Compound	Symmetry	System	Functional	Electron affinity (EA) [eV]	measured
Ni$_{2}$Ba$_{2}$ClF$_{7}$(100) surface	P2$_{1}$/m, monoclinic	terminated by 2 F over 2 F and Ba, from the bulk band edges	HSE06	1.7	-
CaFe$_{2}$Ti$_{2}$P$_{6}$O$_{24}$(01-12) surface	R3, rhombohedral	terminated by 2 O (out of CaO$_{3}$) over O, from the bulk band edges	r2SCAN	7.2	-
vacancy-ordered double perovskite rubidium hexachlorozirconate(110) surface	-	terminated by a half-occupied layer of Cl over Rb$_{2}$ZrCl$_{2}$, from the bulk band edges	HSE06	3.4	-
LaMnSbO6	P312	(11-20) surface, ending in O over O and O, from the bulk band edges	HSE06	3.9	-
triclinic C8H9CoNO6(010) surface	P-1, #2	terminated by N over H, from the bulk band edges	HSE06	3.0	-
MgTe$_{2}$O$_{5}$(001) surface	Pbcn, orthorhombic	terminated by Te over O, from the bulk band edges	HSE06	1.7	-
zinc sulfide (ZnS)	P3m1, trigonal	(10-10) surface plane, terminated by Zn$_{2}$S$_{2}$ (out of Zn$_{3}$S$_{3}$) over Zn$_{3}$S$_{3}$, from the bulk band edges	r2SCAN	3.6	ZnS (phase not stated): electron affinity 3.9 eV (300 K)
CdAg$_{2}$SiS$_{4}$(110) surface	Pmn2$_{1}$, orthorhombic	terminated by Cd over S, from the bulk band edges	r2SCAN	4.0	-
Ga$_{4}$MnMgSe$_{8}$(110) surface	P-4, tetragonal	terminated by a half-occupied layer of Ga$_{2}$Se$_{4}$ over MgMnGa$_{2}$Se$_{4}$, from the bulk band edges	HSE06	4.2	-
ditellurium pentoxide (Te$_{2}$O$_{5}$)	P2$_{1}$, monoclinic	(001) surface plane, terminated by O over Te, from the bulk band edges	r2SCAN	5.2	-
Bi$_{2}$CsBr$_{7}$(001) surface	P-1, triclinic	terminated by Br over Br and Bi, from the bulk band edges	HSE06	3.6	-
C$_{3}$H$_{4}$KN$_{3}$OS$_{3}$(011) surface	P-1, triclinic	terminated by H (out of HN) over S (out of HS), H (out of HS), N (out of HN) and C, from the bulk band edges	r2SCAN+rVV10	3.4	-